1. Ag2HgSnSe2S2 in Fmm2, holes: HSE06+SOC Seebeck coefficient at 300 K and a carrier concentration of 1e+18 cm⁻³ 462 μV/K, Seebeck coefficient at 300 K and a carrier concentration of 1e+19 cm⁻³ 271 μV/K, Seebeck coefficient at 300 K and a carrier concentration of 1e+20 cm⁻³ 118 μV/K, Seebeck coefficient at 300 K and a carrier concentration of 1e+21 cm⁻³ 74 μV/K
2. PdLaSb in P63/mmc, p-type conduction: r2SCAN+SOC (remark: The undoped crystal's own electrons and holes change the coefficient by 10 μV/K or more up to 10²⁰ per cm³ at 300 K, up to 10²⁰ at 600 K and up to 10²⁰ at 900 K, and the second set's often at heavier doping and lower temperature too. Those values, of which some even have their sign reversed, hang on the overlap, and on giving electrons and holes the same relaxation time) Seebeck coefficient at 300 K and a carrier concentration of 1e+20 cm⁻³ 3 μV/K, Seebeck coefficient at 300 K and a carrier concentration of 1e+21 cm⁻³ 14 μV/K
3. AsTeSe3 in P21/m, mobile electrons: HSE06+SOC Seebeck coefficient at 300 K and a carrier concentration of 1e+18 cm⁻³ 3 μV/K, Seebeck coefficient at 300 K and a carrier concentration of 1e+19 cm⁻³ 3 μV/K, Seebeck coefficient at 300 K and a carrier concentration of 1e+20 cm⁻³ 4 μV/K
4. Cu2AgPS4 in I-42m, p-type conduction: HSE06+SOC Seebeck coefficient at 300 K and a carrier concentration of 1e+18 cm⁻³ 688 μV/K, Seebeck coefficient at 300 K and a carrier concentration of 1e+19 cm⁻³ 490 μV/K, Seebeck coefficient at 300 K and a carrier concentration of 1e+20 cm⁻³ 299 μV/K, Seebeck coefficient at 300 K and a carrier concentration of 1e+21 cm⁻³ 135 μV/K
5. TiGeTe6 in C2/m, mobile electrons: HSE06+SOC Seebeck coefficient at 300 K and a carrier concentration of 1e+21 cm⁻³ -32 μV/K
6. RuFeTe4 in P2/m, mobile electrons: HSE06+SOC Seebeck coefficient at 300 K and a carrier concentration of 1e+18 cm⁻³ -543 μV/K, Seebeck coefficient at 300 K and a carrier concentration of 1e+19 cm⁻³ -350 μV/K, Seebeck coefficient at 300 K and a carrier concentration of 1e+20 cm⁻³ -189 μV/K, Seebeck coefficient at 300 K and a carrier concentration of 1e+21 cm⁻³ -89 μV/K
7. GaInCu2Se4 in I-42m, p-type conduction: HSE06+SOC Seebeck coefficient at 300 K and a carrier concentration of 1e+18 cm⁻³ 489 μV/K, Seebeck coefficient at 300 K and a carrier concentration of 1e+19 cm⁻³ 297 μV/K, Seebeck coefficient at 300 K and a carrier concentration of 1e+20 cm⁻³ 134 μV/K, Seebeck coefficient at 300 K and a carrier concentration of 1e+21 cm⁻³ 56 μV/K
8. HfBaOS2 in P4/mmm, p-type conduction: HSE06+SOC Seebeck coefficient at 300 K and a carrier concentration of 1e+19 cm⁻³ 291 μV/K, Seebeck coefficient at 300 K and a carrier concentration of 1e+20 cm⁻³ 146 μV/K
9. Cu2La2O2SeS in P4mm, mobile electrons: HSE06+SOC Seebeck coefficient at 300 K and a carrier concentration of 1e+18 cm⁻³ -472 μV/K, Seebeck coefficient at 300 K and a carrier concentration of 1e+19 cm⁻³ -280 μV/K, Seebeck coefficient at 300 K and a carrier concentration of 1e+20 cm⁻³ -120 μV/K, Seebeck coefficient at 300 K and a carrier concentration of 1e+21 cm⁻³ -34 μV/K
10. Bi2Ge3Se6 in R3m, electrons: HSE06+SOC Seebeck coefficient at 300 K and a carrier concentration of 1e+19 cm⁻³ -3 μV/K, Seebeck coefficient at 300 K and a carrier concentration of 1e+21 cm⁻³ -7 μV/K
11. C4H14F5N2Sc in Ibam, p-type conduction: HSE06+SOC (remark: The holes are so heavy that they may hop rather than move in bands, which the calculation assumes) Seebeck coefficient at 300 K and a carrier concentration of 1e+18 cm⁻³ 782 μV/K, Seebeck coefficient at 300 K and a carrier concentration of 1e+19 cm⁻³ 584 μV/K, Seebeck coefficient at 300 K and a carrier concentration of 1e+20 cm⁻³ 385 μV/K, Seebeck coefficient at 300 K and a carrier concentration of 1e+21 cm⁻³ 188 μV/K
12. PdLa2BaO5 in P4/mbm, p-type conduction: HSE06+SOC (remark: The holes are so heavy that they may hop rather than move in bands, which the calculation assumes) Seebeck coefficient at 300 K and a carrier concentration of 1e+18 cm⁻³ 818 μV/K, Seebeck coefficient at 300 K and a carrier concentration of 1e+19 cm⁻³ 620 μV/K, Seebeck coefficient at 300 K and a carrier concentration of 1e+20 cm⁻³ 422 μV/K, Seebeck coefficient at 300 K and a carrier concentration of 1e+21 cm⁻³ 225 μV/K
13. ZrY2O5 in Pnma, mobile electrons: r2SCAN+SOC Seebeck coefficient at 300 K and a carrier concentration of 1e+21 cm⁻³ -25 μV/K
14. orthorhombic BiB3O6, p-type conduction: r2SCAN+SOC Seebeck coefficient at 300 K and a carrier concentration of 1e+18 cm⁻³ 698 μV/K, Seebeck coefficient at 300 K and a carrier concentration of 1e+19 cm⁻³ 500 μV/K, Seebeck coefficient at 300 K and a carrier concentration of 1e+20 cm⁻³ 304 μV/K, Seebeck coefficient at 300 K and a carrier concentration of 1e+21 cm⁻³ 136 μV/K
15. TiFeCoAl in F-43m, holes: HSE06+SOC Seebeck coefficient at 300 K and a carrier concentration of 1e+18 cm⁻³ 548 μV/K, Seebeck coefficient at 300 K and a carrier concentration of 1e+19 cm⁻³ 351 μV/K, Seebeck coefficient at 300 K and a carrier concentration of 1e+20 cm⁻³ 168 μV/K, Seebeck coefficient at 300 K and a carrier concentration of 1e+21 cm⁻³ 49 μV/K
16. KH4F5 in I41/a, holes: HSE06+SOC (remark: The holes are so heavy that they may hop rather than move in bands, which the calculation assumes) Seebeck coefficient at 300 K and a carrier concentration of 1e+18 cm⁻³ 904 μV/K, Seebeck coefficient at 300 K and a carrier concentration of 1e+19 cm⁻³ 706 μV/K, Seebeck coefficient at 300 K and a carrier concentration of 1e+20 cm⁻³ 507 μV/K, Seebeck coefficient at 300 K and a carrier concentration of 1e+21 cm⁻³ 309 μV/K
17. WBi2O6 in Aea2, p-type conduction: HSE06+SOC Seebeck coefficient at 300 K and a carrier concentration of 1e+18 cm⁻³ 735 μV/K
18. GaCuSiSe4 in I-4, p-type conduction: HSE06+SOC Seebeck coefficient at 300 K and a carrier concentration of 1e+18 cm⁻³ 551 μV/K, Seebeck coefficient at 300 K and a carrier concentration of 1e+19 cm⁻³ 364 μV/K, Seebeck coefficient at 300 K and a carrier concentration of 1e+20 cm⁻³ 222 μV/K, Seebeck coefficient at 300 K and a carrier concentration of 1e+21 cm⁻³ 111 μV/K
19. strontium hexaaluminate (Al12SrO19), mobile electrons: HSE06+SOC Seebeck coefficient at 300 K and a carrier concentration of 1e+18 cm⁻³ -386 μV/K, Seebeck coefficient at 300 K and a carrier concentration of 1e+19 cm⁻³ -197 μV/K, Seebeck coefficient at 300 K and a carrier concentration of 1e+20 cm⁻³ -61 μV/K
20. Mg7Ba6H26 in Immm, mobile electrons: r2SCAN+SOC Seebeck coefficient at 300 K and a carrier concentration of 1e+21 cm⁻³ -24 μV/K
21. VAgK2S4 in Fddd, mobile electrons: HSE06+SOC Seebeck coefficient at 300 K and a carrier concentration of 1e+18 cm⁻³ -732 μV/K, Seebeck coefficient at 300 K and a carrier concentration of 1e+19 cm⁻³ -533 μV/K, Seebeck coefficient at 300 K and a carrier concentration of 1e+20 cm⁻³ -334 μV/K, Seebeck coefficient at 300 K and a carrier concentration of 1e+21 cm⁻³ -134 μV/K
22. ScCuSrS3 in Cmcm, p-type conduction: HSE06+SOC Seebeck coefficient at 300 K and a carrier concentration of 1e+18 cm⁻³ 479 μV/K, Seebeck coefficient at 300 K and a carrier concentration of 1e+19 cm⁻³ 288 μV/K, Seebeck coefficient at 300 K and a carrier concentration of 1e+20 cm⁻³ 139 μV/K, Seebeck coefficient at 300 K and a carrier concentration of 1e+21 cm⁻³ 55 μV/K
23. Sr2BaTe3 in P-3m1, p-type conduction: HSE06+SOC Seebeck coefficient at 300 K and a carrier concentration of 1e+21 cm⁻³ 22 μV/K
24. TlHg5Cl11 in C2/m, holes: HSE06+SOC Seebeck coefficient at 300 K and a carrier concentration of 1e+21 cm⁻³ 35 μV/K
25. Sr2CaTe3 in P-3m1, electrons: HSE06+SOC Seebeck coefficient at 300 K and a carrier concentration of 1e+18 cm⁻³ -477 μV/K, Seebeck coefficient at 300 K and a carrier concentration of 1e+19 cm⁻³ -282 μV/K, Seebeck coefficient at 300 K and a carrier concentration of 1e+20 cm⁻³ -111 μV/K, Seebeck coefficient at 300 K and a carrier concentration of 1e+21 cm⁻³ -28 μV/K
26. Bi3AsS3 in P21/m, mobile electrons: r2SCAN+SOC (remark: The undoped crystal's own electrons and holes change the coefficient by 10 μV/K or more up to 10¹⁹ per cm³ at 300 K, up to 10¹⁹ at 600 K and up to 10²⁰ at 900 K, and the second set's often at heavier doping and lower temperature too. Those values, of which some even have their sign reversed, hang on the gap, and on giving electrons and holes the same relaxation time. r2SCAN usually makes a gap too narrow. HSE06 gives these bands a gap of 0.05 eV) Seebeck coefficient at 300 K and a carrier concentration of 1e+18 cm⁻³ -5 μV/K
27. Sb4SiTe7 in P-3m1, mobile electrons: r2SCAN+SOC (remark: The undoped crystal's own electrons and holes change the coefficient by 10 μV/K or more up to 10¹⁹ per cm³ at 300 K, up to 10¹⁹ at 600 K and up to 10²⁰ at 900 K, and the second set's often at heavier doping and lower temperature too. Those values, of which some even have their sign reversed, hang on the gap, and on giving electrons and holes the same relaxation time. r2SCAN usually makes a gap too narrow. HSE06 gives these bands a gap of 0.08 eV) Seebeck coefficient at 300 K and a carrier concentration of 1e+18 cm⁻³ -22 μV/K, Seebeck coefficient at 300 K and a carrier concentration of 1e+21 cm⁻³ -43 μV/K
28. RbLuS2O8 in P2/c, mobile electrons: r2SCAN+SOC Seebeck coefficient at 300 K and a carrier concentration of 1e+21 cm⁻³ -31 μV/K
29. InBiS2 in C2/c, p-type conduction: HSE06+SOC Seebeck coefficient at 300 K and a carrier concentration of 1e+18 cm⁻³ -1 μV/K, Seebeck coefficient at 300 K and a carrier concentration of 1e+19 cm⁻³ -1 μV/K, Seebeck coefficient at 300 K and a carrier concentration of 1e+21 cm⁻³ -2 μV/K
30. half-Heusler SnCoV, p-type conduction: HSE06+SOC Seebeck coefficient at 300 K and a carrier concentration of 1e+18 cm⁻³ 736 μV/K, Seebeck coefficient at 300 K and a carrier concentration of 1e+19 cm⁻³ 538 μV/K, Seebeck coefficient at 300 K and a carrier concentration of 1e+20 cm⁻³ 342 μV/K, Seebeck coefficient at 300 K and a carrier concentration of 1e+21 cm⁻³ 166 μV/K
31. Sr5P3F in P63/mcm, mobile electrons: HSE06+SOC Seebeck coefficient at 300 K and a carrier concentration of 1e+18 cm⁻³ -598 μV/K, Seebeck coefficient at 300 K and a carrier concentration of 1e+19 cm⁻³ -400 μV/K, Seebeck coefficient at 300 K and a carrier concentration of 1e+20 cm⁻³ -208 μV/K, Seebeck coefficient at 300 K and a carrier concentration of 1e+21 cm⁻³ -47 μV/K
32. 14H-SiC in P3m1, p-type conduction: HSE06+SOC Seebeck coefficient at 300 K and a carrier concentration of 1e+18 cm⁻³ 599 μV/K, Seebeck coefficient at 300 K and a carrier concentration of 1e+19 cm⁻³ 401 μV/K, Seebeck coefficient at 300 K and a carrier concentration of 1e+20 cm⁻³ 210 μV/K, Seebeck coefficient at 300 K and a carrier concentration of 1e+21 cm⁻³ 69 μV/K